FeGe4La2Pt3 in P-4m2 was studied in r2SCAN meta-GGA, where its 5d orbital population per La atom (occupied states) equals 2.1, its centroid of the occupied La 5d PDOS (E_F = 0) equals -2.80 eV, its 4f orbital population per La atom (occupied states) equals 0.2, its centroid of the occupied La 4f PDOS (E_F = 0) equals -1.95 eV, its 3d orbital population per Fe atom (occupied states) equals 6.7 and its centroid of the occupied Fe 3d PDOS (E_F = 0) equals -2.72 eV. Within r2SCAN meta-GGA, Y2NiRh in Amm2 is found to have an elastic stiffness C11 of 119 GPa, an elastic stiffness C12 of 80.2 GPa, an elastic stiffness C13 of 84.7 GPa, an elastic stiffness C22 of 119 GPa, an elastic stiffness C23 of 64.2 GPa and an elastic stiffness C33 of 125 GPa.